We ran HSE06 ΔSCF on r2SCAN geometries on the complex formed by an In vacancy and an Al dopant on a Ga site in monoclinic IGZO (InGaZnO<sub>4</sub>) (P2/m) (Ga and Zn ordered in rows, charge -3, on the In site with 6 O at 2.15 to 2.21 Å, atom: In with 6 O at 2.06 to 2.34 Å, 3.2 Å from the defect) (remark: such values missed their lab check, which had only other elements) and found that its core-level In 3d binding-energy shift (relative to the same site in the perfect crystal) is -1.23 eV and its core-level In 3d binding-energy shift (relative to the mean over In's sites in the perfect crystal) is -1.26 eV.